DFT results

## Si-site N in free-standing MoSi2N4 single layer
r2SCAN+rVV10+SOC results
remark: such values missed their lab check
transition level above valence band (+1/0): -0.81 eV
transition level below conduction band (+1/0): 2.71 eV
transition level relative to the vacuum level (+1/0): -6.28 eV
transition level above valence band (0/-1): 0.89 eV
transition level below conduction band (0/-1): 1.01 eV
transition level relative to the vacuum level (0/-1): -4.58 eV

## InN (indium nitride), Si-for-In substitution (Si(In))
HSE06 + a hydrogenic model with r2SCAN's band mass results
remark: an unsure finite-size correction; this method missed its lab check
transition level above valence band (+1/0): 0.68 eV
transition level below conduction band (+1/0): 0.00 eV

## alpha-gallium oxide (R-3c, rhombohedral), As interstitial (As(i))
G₀W₀@r2SCAN + r2SCAN relaxation energies results
remark: a lower state may be missing; the guest may have taken a host atom's site; an unsure finite-size correction; the host's gap may be too narrow; not converged with the cell's size; not checked against measurements
transition level above valence band (+5/+3): 2.37 eV

## bixbyite dysprosium oxide, W interstitial (W(i))
DD-RSH-CAM results
remark: a lower state may be missing; spin-orbit coupling matters here, and is left out; less sure for a partly filled d or f shell; an unsure finite-size correction; the host's gap may be too wide; this method missed its lab check
transition level above valence band (+6/+5): 2.26 eV
transition level below conduction band (+6/+5): 4.48 eV